{"formula": "PtZnF4", "sg": "I-4", "xc": "vdW-DF3-opt1", "lowest zone-centre optic mode frequency (negative when imaginary) [cm-1]": 57.35}
{"formula": "LaMn2Al2C", "sg": "P4/mmm", "xc": "SCAN+rVV10", "density of states within about 0.4 eV of the Fermi energy [states/eV per atom]": 0.433, "spin polarisation near the Fermi level [%]": 22.49, "maximum atom-resolved spin moment [μ_B]": 2.999}
{"formula": "Zr3Se4Te2", "sg": "P-3m1", "xc": "rVV10", "remark": "without LO-TO splitting", "highest optical phonon frequency at Γ [cm-1]": 237}
{"formula": "B2 ruthenium aluminide", "sg": "Pm-3m", "xc": "vdW-DF-cx", "density of states within about 0.2 eV of the Fermi energy [states/eV per atom]": 0.804, "mean magnitude of the group velocity on the Fermi surface [10⁵ m/s]": 5.515}
{"formula": "Pd4PtAg4", "sg": "I4/mmm", "case": "-1% uniaxial strain along [001]", "xc": "DFT-PBEsol", "density of states within about 0.2 eV of the Fermi energy [states/eV per atom]": 0.520, "elastic strain energy [meV atom⁻¹]": 0.338, "uniaxial tensile stress (negative in compression) [GPa]": -0.743}
{"formula": "Ta2CB", "sg": "P-3m1", "xc": "SevenNet-l3i5 (machine-learned potential)", "bulk modulus K [GPa]": 233}
{"formula": "Zr3S2Se4", "sg": "R3", "case": "under 1.5 GPa", "xc": "rVV10", "atomic volume [Å3/atom]": 24.1}
{"formula": "Na2MgC2O6", "sg": "R-3m", "xc": "DFT (r2SCAN)", "formation energy from the elements [eV/atom]": -2.06}